First-principles data

We ran RPBE//rev-vdW-DF2 on Ti(HBr)NBr3 adsorbed on TiN(100) exposing both N and Ti atoms (remark: the same calculation in rev-vdW-DF2 missed its lab check) and found that its E_f (vs. Ti(s), HBr(g), NH3(g), H2(g)) is -4.93 eV. When the Σ43 (335)[1-10] symmetric tilt grain boundary in CsCl-type RuAl is calculated with DFT (PBEsol) (remark: not checked against measurements; may depend on the cell's size), the work of separation is 4.56 J m⁻². When N substituting for one Ti atom 1.0 Å beneath the Si-terminated (021) surface of C49-TiSi2 (axes a < c < b, N relaxes off the site) is calculated with BEEF-vdW on rescaled rev-vdW-DF2 geometries (remark: the same calculation in rev-vdW-DF2 missed its lab check on pure metals; the real surface would probably be partly covered by its own adatoms; metastable, as a structure with a displaced host atom lies lower), the substitutional incorporation energy (N source: gaseous NH3 minus 3/2 H2, Ti sink: crystalline Ti) is 2.47 eV and the segregation energy E_seg with respect to the same type of site at a depth of 4.5 Å (negative if this site is favoured) is -1.50 eV. When H_i defect in amorphous In-Ga-Zn oxide, cation ratio In:Ga:Zn = 4:2:3 (mean over 4 sites with 3 In around the hydroxyl's O, Fermi level at the conduction band minimum, against ½H2) is calculated with HSE06 hybrid DFT (remark: a learned potential made the glass; not checked against measurements), the defect formation energy, q = +1 is -0.78 eV. We ran ωB97M-V without VV10//ωB97X-D3(BJ) on gaseous BCl2(NHtBu) (name: (tert-butylamino)dichloroborane) (remark: not checked against measurements) and found that its mean static electronic polarisability is 14.9 Å^3. We ran r²SCAN with semicore states on a Ga atom (bonded to 5 O at 1.84 to 2.04 Å) in amorphous ternary oxide containing gallium and zinc in a mole ratio of 5 to 1 (sample 2, generated by quenching, no defect introduced) (remark: such values missed their lab check; a learned potential made the glass; the sign means little, as η is near 1) and found that its NQCC C_Q for Ga-71 is -10.1 MHz. When the dissociation of SiH3OC(CH3)(CHC(CH3)(O))* into acac* and SiH3* on Si-terminated RhSi(011) (MnP structure, b < a < c setting) (acac: acetylacetonate) is calculated with r²SCAN+rVV10//rev-vdW-DF2 (remark: the same calculation in rev-vdW-DF2 missed its lab check; DFT didn't follow the whole path), the apparent activation barrier, referenced to the gas-phase reactant is -1.28 eV. We ran HSE06-D3(BJ) on r²SCAN+rVV10 geometries on one He atom on free-standing graphene with a divacancy (remark: r2SCAN+rVV10 missed its lab check on the few such cases measured) and found that its energy of physisorption (negative if energetically favourable) is -0.021 eV. We ran PBEsol + Landauer transport on the interstitially H-doped Σ5 (310)[001] STGB in Al3Sc (AuCu3 type) (1.89 at/nm² of solute) (remark: the same calculation in r2SCAN missed its lab check on pure metals' clean boundaries; may not be converged) and found that its solute contribution to the specific grain boundary resistance is 0.11 fΩ m², its specific resistance is 1.87 fΩ m², its mean electron reflection probability is 52.1 % and its G/A (Landauer) is 0.2785 ×10¹⁵ S/m². When tetrakis(tert-butoxo)hafnium adsorbed on a full inhibitor layer of ethanol (bound by EtOH → C2H5O* + ½ H2; 6.7 per nm²), less one molecule per cell, on clean (110) surface of tungsten (lateral cell area: 1.48 nm²) is calculated with optB88-vdW//r²SCAN+rVV10 (remark: not checked against measurements; the reference layer relaxed to a lower form), the energy of molecular adsorption, with negative values meaning bound is -1.20 eV. We ran harmonic transition-state theory on rev-vdW-DF2 on SiHI* → SiH* + I* on the Si-terminated TaSi2(10-12) surface (remark: this method missed its lab check on barriers) and found that its base-10 logarithm of the forward reaction rate constant in s⁻¹ at 200 °C is 7.1, its base-10 logarithm of the forward reaction rate constant in s⁻¹ at 300 °C is 8.1 and its base-10 logarithm of the forward reaction rate constant in s⁻¹ at 400 °C is 8.8. We ran PBEsol (partly with r²SCAN force constants) + T-matrix and Boltzmann transport on B_Si in 4H-SiC (4H structure, h site of the Si sublattice, defect charge -1, 1 × 10^20 defects per cm³, scattering by free carriers omitted) (remark: the same calculation in r2SCAN missed its lab check on dopants that give free carriers; the defect's scattering is probably a little low) and found that its κ_L (⊥ c, 300 K) is 377 W/m-K and its κ_ph(300 K) along c is 317 W/m-K. We ran scalar-relativistic ωB97M-V on the isolated neutral Br–Mo diatomic system (head-on impact, CM-frame energies, lowest electronic state obtained) (remark: not checked against measurements) and found that its minimum approach distance at an energy of 1 eV is 1.877 Å, its minimum approach distance at an energy of 3 eV is 1.802 Å, its minimum approach distance at an energy of 10 eV is 1.636 Å, its minimum approach distance at an energy of 30 eV is 1.415 Å, its minimum approach distance at an energy of 100 eV is 1.140 Å and its minimum approach distance at an energy of 300 eV is 0.885 Å. We ran HSE06 hybrid DFT on the tetragonal polymorph of HfO2 (P42/nmc) with 3.12% of its cation sites taken by Al and 3.12% by Nb (fully relaxed Hf30AlNbO64 supercell, one special quasi-random structure) (remark: not checked against measurements; the tetragonal cell is distorted, and is tetragonal only on average) and found that its min(a_pc, b_pc, c_pc) is 5.070 Å, its intermediate pseudocubic lattice parameter is 5.099 Å and its longest pseudocubic lattice constant is 5.249 Å. When an In atom (bonded to 5 O; to 4 O without the defect; 3.65 Å from the defect) at an O vacancy holding one H (charge -1; as H on metal; the missing O was bonded to 1 In, 1 Ga and 1 Zn; nearest metals Zn at 1.6 Å, Ga at 2.1 Å, In at 2.7 Å, In at 3.6 Å and In at 3.7 Å) in amorphous InGaZnO4 with a low mass density of 5.24 g cm⁻³ is calculated with LAK on r²SCAN geometries (remark: such values missed their lab check, which had only other elements; a learned potential made the glass; metals trap two of the electrons, and in HSE06 such forms are almost never as stable as charge +1; includes a lasting rearrangement of the glass), the ¹¹⁵In quadrupolar coupling constant C_Q is 350 MHz. When a Zn atom (bonded to 5 O at 1.98 to 2.11 Å) in a-InGaZnO (In:Ga:Zn = 3:1:1) (sample 2, generated by quenching, no defect introduced) is calculated with r2SCAN meta-GGA (remark: such values missed their lab check; a learned potential made the glass), the zinc-67 quadrupolar coupling C_Q is 16.7 MHz and the asymmetry parameter of the nuclear quadrupole interaction is 0.40. When dissociative ionization of gaseous InCl(PH3) into In(PH3) + Cl⁺ + 2 e⁻ by electron impact is calculated with B2GP-PLYP-D3(BJ)//ωB97X-D3(BJ) (remark: not checked against measurements), the thermochemical threshold at 0 K is 17.37 eV. We ran ωB97M-V//ωB97X-D3(BJ) on the gas-phase dissociation V(vinyl)Cl3⁺ (rearranged) → V(vinyl)Cl2 + Cl⁺ (remark: not checked against measurements; unsure, as CCSD(T) disagrees) and found that its energy of dissociation at 0 K is 7.65 eV. When cubic SiC (3C, F-43m) with 3.12% of the carbon atoms replaced by phosphorus (1.5×10²¹ cm⁻³) (neutral dopants in a periodic supercell, undoped r2SCAN lattice parameters, without SOC) is calculated with TASK on r²SCAN geometries (remark: not checked against measurements), the height of the Fermi level above the conduction band bottom for rigid-band doping of the pure crystal to the same free-electron density is 0.688 eV and the density of states at E_F with the host bands unperturbed and E_F shifted to give the same electron concentration is 3.7e+21 per eV per cm³. We ran ωB97X-D3(BJ) on the gas-phase reaction Mo(MeCp)(CO)(NO) + cyclo[NHSiH2NHSiH2] → MoH(cyclo[NSiH2NHSiH2])(MeCp)(CO)(NO) (second reactant: a molecular model of a silazane ring of two Si; surface modeled: silicon nitride) (remark: a structure keeps a stray imaginary mode) and found that its reacting H-N bond distance in reactant 2 is 1.00 Å and its Mayer bond order (MBO) of the reactive H–N bond in the second reactant is 0.96. We ran r²SCAN+rVV10 on the reaction H* + H* → H2(g) (recombinative desorption) at the two atoms of one dimer (Ga-H and P-H) on otherwise clean mixed-dimer GaP(001)-(2×4) surface (2.36 nm² slab cell) (remark: the surface rearranged as it relaxed) and found that its R(H-H) in the transition-state geometry, new bond is 1.11 Å, its transition-state interatomic distance of the Ga–H bond broken in the reaction is 1.71 Å, its transition-state interatomic distance of the P–H bond broken in the reaction is 1.71 Å and its lower bound on ν_imag at the transition state is 1135 cm^-1. We ran a collision-limit estimate on PBE0-D3(BJ) on the gas-phase reaction SbCl2(NEtMe) → SbCl2 + NEtMe (remark: not checked against measurements) and found that its log10 of an upper bound on the high-pressure rate constant in s⁻¹ at 200 °C is -5.0, its log10 of an upper bound on the high-pressure rate constant in s⁻¹ at 300 °C is -0.7 and its log10 of an upper bound on the high-pressure rate constant in s⁻¹ at 400 °C is 2.3. When the Ti(OH)⁻ + F dissociation channel of electron attachment to an isolated TiF(OH) molecule is calculated with CCSD(T)//ωB97X-D3(BJ) (remark: not checked against measurements), the thermochemical threshold at 0 K is 5.87 eV. We ran HSE06-D3(BJ)//r²SCAN+rVV10 on the reaction ScCl3* → Sc vacancy + ScCl3(g) at a top Sc atom (originally bonded to 5 F) on ScF3(100) at its fivefold site (lateral cell area of 1.62 nm²) (remark: not checked against measurements; a state may be metastable; the vacancy's form may be peculiar to r2SCAN+rVV10) and found that its energy change on desorption of the etch product is 5.34 eV. We ran r2SCAN meta-GGA on interstitial Cu in cubic Sc2O3 in Ia-3 (in the lowest form on its migration path) (remark: a rival form or path lies close; not checked against measurements) and found that its relaxation volume at charge +1, Fermi level at the top of the valence band is 7.4 Å^3 and its relaxation volume (charge state +1, electron reservoir at the CBM) is 8.7 Å^3. We ran PBEsol on HSE06 geometries on Ir_Si in alpha-quartz SiO2 (charge 0, spin 3/2, about C1 symmetry, nucleus: Si with 4 O at 1.61 to 1.62 Å, 3.19 Å from the atom with the most spin) and found that its N↑ − N↓ in the atom's Voronoi cell is 0.012 electrons. We ran ωB97X-D3(BJ) on the gas-phase ligand exchange SiH(CH3)3 + AlCl3 → SiHCl(CH3)2 + Al(CH3)Cl2 and found that its entropy of activation at 298 K with respect to the free reactants (singlet channel, 1 bar standard state) is -166.1 J/(mol K) and its zero-point vibrational energy contribution to the enthalpy of activation from separated reactants along the singlet path is 3.6 kJ mol⁻¹. We ran ωB97M-V//ωB97X-D3(BJ) on CF⁺ formation from gaseous CFI⁺ by neutral loss of I (remark: not checked against measurements) and found that its energy of dissociation at 0 K is 1.62 eV. When a surface O atom (bonded to H and 2 Al, and to Al of the adsorbate; donating an H bond to O; 0.1 Å below the adsorbate-free surface's top heavy atom) beside the adsorbed product of the step O-AlMe2* + O3 → O-AlMe(OOOMe)* (earlier: AlMe3 monomer binds at O-H and loses Me as CH4) on hydroxylated α-Al2O3(0001) slab carrying 15.3 bridging OH groups per square nanometer of surface (surface coverage 0.73 nm⁻²) is calculated with HSE06 ΔSCF on r²SCAN+rVV10 geometries (remark: its lab check passed, but had no case like this; the product may have lower forms), the O 1s XPS peak position on a binding-energy scale zeroed at the adsorbate-free surface's vacuum level and calibrated with one measured line is 535.83 eV and the O 1s binding energy shift relative to the substrate peak is 1.67 eV. When *SiHI2 → *SiI2 + *H on the Co/Si-terminated CoSi(100) facet is calculated with r²SCAN+rVV10//rev-vdW-DF2 (remark: the same calculation in rev-vdW-DF2 missed its lab check; the slab's lower magnetic state isn't used), the forward barrier E_a,fwd, referenced to the adsorbed reactant is 0.05 eV. We ran r²SCAN+rVV10 on MoOCl4 adsorbed on a full inhibitor layer of 3-hexyne (bound by hexyne → C6H9* + ½ H2; 3.3 per nm²) on bare Mo(110) (1.54 nm² cell) (remark: the adsorbed precursor is ionized, so this holds only at about one per cell) and found that its nearest-neighbour distance from the molecule's Cl to inhibitor H is 2.63 Å, its height of the precursor's Mo relative to the undisturbed layer's topmost non-H atom is 2.6 Å and its net Bader charge on the adsorbed molecule is -0.85 e. We ran r²SCAN+rVV10 on the reaction B-N + HF → B-F + H-N of one molecule with one B-N bond in amorphous sp²-bonded BN (at one 1.44 Å bond picked as typical, with the attacked B bonded to 3 N, and the leaving N to 3 B at angles of 104° and 120° to the bond, in the product) (remark: the glass is a bond-switching model; the molecule falls apart with no barrier) and found that its B–N distance (attacked atom to leaving atom) is 2.92 Å, its distance from the molecule-derived F to the attacked B site is 1.34 Å, its F–H distance (F from the molecule, H the transferred atom) is 2.26 Å and its distance between the leaving N and the transferred H is 1.02 Å.